Calculated properties

CdHgTe2 [P3m1, No. 156], neutral tellurium vacancy (next to 1 Cd and 3 Hg), 36-atom supercell, elemental reference states; MACE-MPA-0 (machine-learned potential); E_form: 1.88 eV
rosiaite-type SrSb2O6, neutral oxygen vacancy, 27-atom host supercell; PBEsol; max. displacement of host atoms: 0.176 Å
Mo3InTe3 [P63/m, No. 176]; PBEsol (remark: doubtful); modulus of rigidity (Hill average): 25.97 GPa; polycrystalline Young's modulus (Hill): 64.80 GPa; C11: 49.69 GPa; C12: 19.42 GPa; C13: 29.02 GPa; C33: 207.1 GPa
Sn2Sb2SeTe4(010) [Cm, No. 8], d_slab = 12.2 Å; HSE06; conduction band minimum below the vacuum level: 3.97 eV
HgMgSeTe [R3m]; MACE-MPA-0+D3(BJ) (machine-learned potential); E_form: -0.58 eV atom⁻¹
Mg4SeTe3 [Cm, No. 8], neutral interstitial copper atom, 32-atom host supercell; PBE; max. displacement of host atoms: 0.439 Å
CdHg2S3 [P3m1], (11-20) surface, 6.2 Å film; PBE; ionization potential (IP): 5.59 eV
spinel Zn2SnO4 [Fd-3m]; HSE06@PBE; computed maximum gap around the Fermi energy: 2.348 eV; computed HOMO-LUMO energy gap ΔEHL: 2.348 eV
In3Ga2AlN6 [P3m1], neutral In vacancy (site 1 of 3), 36-atom cell; LAK; net spin magnetisation per cell: 3 μ_B; highest spin magnetic moment among all atomic sites: 0.553 μ_B
MgGeBr6, tin-for-germanium substitution in a sheet, 1 out of 4; PBE; computed maximum gap around the Fermi energy: 3.179 eV; computed HOMO-LUMO energy gap ΔEHL: 1.607 eV
Ge2NI [Pmn21], sheet, 2 layers; LDA; ionization potential (IP): 5.31 eV
Mg3ZnSn2Ge2N8 [P1, No. 1]; PET-OMat-S (machine-learned potential); cell volume per atom: 13.1 A^3/atom